Computed values

crystal	symmetry	case	method	remark	result
Ru$_{2}$Si	Pnma, No. 62	Si self-interstitial (Si$_{\mathrm{i}}$)	DFT-r2SCAN	this method missed its lab check on diffusion in compounds; a lower path may exist	activation energy of diffusion, formation plus migration (along c, stoichiometric crystal at 300 °C) 3.90 eV
lithium tantalate (LiTaO$_{3}$)	R3c, No. 161	LiNbO$_{3}$ structure, strained along the (0001) normal, in-plane lattice vectors fixed	DFT-r2SCAN	on a k-mesh that may miss the band edges; past the first instability in r2SCAN	calculated band gap (at 12% tensile strain) 4.27 eV; calculated band gap (at 15% tensile strain) 4.40 eV; calculated band gap (at 16.8% tensile strain) 4.48 eV; calculated band gap (at 17.5% tensile strain) 4.51 eV; calculated band gap (at 18% tensile strain) 4.53 eV; calculated band gap (at 18.4% tensile strain) 4.54 eV
Xe + Au system (two neutral atoms in free space)	-	lowest state found, head-on (180° c.m. scattering), c.m. energies	scalar-relativistic CCSD(T)	not checked against measurements	distance of closest approach (at 3000 eV) 0.573 Å
CO on the Si-terminated PtSi(011) surface (axes b < a < c)	-	-	r²SCAN+rVV10//rev-vdW-DF2	the same calculation in rev-vdW-DF2 missed its lab check on binding energies	harmonic free energy of adsorption at 10 Pa (200 °C) 0.33 eV; harmonic free energy of adsorption at 10 Pa (300 °C) 0.55 eV; harmonic free energy of adsorption at 10 Pa (400 °C) 0.77 eV
the gas-phase reaction AlF(OH)2 → AlF(OH) + OH	-	-	a collision-limit estimate on CCSD(T)//PBE0-D3(BJ)	not checked against measurements	log10 of an upper bound on the high-pressure rate constant in s⁻¹ (200 °C) -41.2; log10 of an upper bound on the high-pressure rate constant in s⁻¹ (300 °C) -30.9; log10 of an upper bound on the high-pressure rate constant in s⁻¹ (400 °C) -23.7
amorphous In-Ga oxide (In:Ga = 1:1)	-	O atom (neighbours Ga at 1.91 Å (which has 4 O), In at 2.05 Å (4 O), In at 2.19 Å (5 O); 3.4 Å from the defect) at an O vacancy holding one H (charge 0; as H on metal; the missing O was bonded to 3 In and 1 Ga; nearest metals In at 1.6 Å, Ga at 2.2 Å, In at 2.3 Å, In at 3.3 Å and Ga at 3.6 Å)	LAK on r²SCAN geometries	not checked against measurements; a learned potential made the glass; this form is never the stable one in HSE06	isotropic ¹⁷O hyperfine coupling -40.0 MHz; principal ¹⁷O hyperfine value (smallest in size) -28.4 MHz; principal ¹⁷O hyperfine value (middle in size) -28.6 MHz; principal ¹⁷O hyperfine value (largest in size) -63.1 MHz
MoO2Cl2 adsorbed on bare β-Ga2O3(010)	-	coverage 0.73 per nm², intact	ωB97M-V//r²SCAN+rVV10	not checked against measurements; the surface is metastable, as it has a lower form; at best metastable, as a reacted form is lower in r2SCAN+rVV10	adsorption energy (negative if bound) -3.24 eV
product adduct in the gas-phase ligand-exchange reaction of PtF$_{6}$ with AlH(CH$_{3}$)$_{2}$ to give PtHF$_{5}$ and Al(CH$_{3}$)$_{2}$F	-	on the triplet surface	ωB97M-V//ωB97X-D3(BJ)	not checked against measurements; strong spin-orbit coupling is left out	enthalpy at 298 K relative to the separated reactants -645.8 kJ/mol